Compound	Case	Functional	Remark	Result
fully dehydroxylated α-quartz SiO2(0001) surface terminated by siloxane bridges	reaction N2H4 → NHNH2* + H* (dissociative adsorption), 1.44 nm² cell	HSE06-D3(BJ)//r2SCAN+rVV10	r2SCAN+rVV10 missed its lab check on barriers; another bond may react more easily; may be largely strain; the saddle covers only part of the step; the saddle may be that of another motion	forward barrier from the adsorbed state 2.56 eV; energy of the transition state with respect to the infinitely separated reactants 2.23 eV
a-Si3N4 surface at coverages of 4.3 nm⁻² for NH2 and 4.3 nm⁻² for NH	etch step (*N)2SiF2 + HF(g) + H2O(g) → (*N)SiF3 + *NH + H2O(g) (HF breaking the Si-N back bond, with H2O as the proton's relay; once the site has reacted with 1 HF), at the Si that starts bonded to F at 1.59, F at 1.60, N at 1.71 and N at 1.73 Å, whose 1.71 Å bond breaks, 1.16 nm² cell	RPBE//r2SCAN+rVV10	r2SCAN+rVV10 missed its lab check on barriers; a proton is already shared or passed in the adsorbed state; its edge-sharing tetrahedra may be unusually reactive; one patch of a glass that a learned potential made; one site of one small amorphous model; the surface is metastable, as it has a lower form	forward barrier from the adsorbed state 1.47 eV
Si(100)-(2×1), with one H on each dimer atom	reaction Si-H* + GaEt3 → Si-Et* + GaHEt2 (ligand's swap with surface hydrogen), 1.18 nm² cell	rev-vdW-DF2//r2SCAN+rVV10	not checked against measurements	forward barrier from the adsorbed state 1.07 eV; energy of the transition state with respect to the infinitely separated reactants 0.43 eV; backward activation energy from the adsorbed product complex 1.07 eV; overall kinetic barrier (largest E_later − E_earlier over all pairs of states, counting desorption) 1.07 eV
F-terminated Ge(110) (one F per surface Ge atom)	etch step (*Ge)(*GeF)GeF2 + H2O(g) → (*Ge)GeF2(OH) + *GeHF (H2O breaking the Ge-Ge chain bond; once the site has reacted with 1 F2), 1.36 nm² cell	HSE06-D3(BJ)//r2SCAN+rVV10	r2SCAN+rVV10 missed its lab check on barriers	forward barrier from the adsorbed state 1.14 eV; E_TS (relative to separated reactants) 0.52 eV; reverse barrier 0.83 eV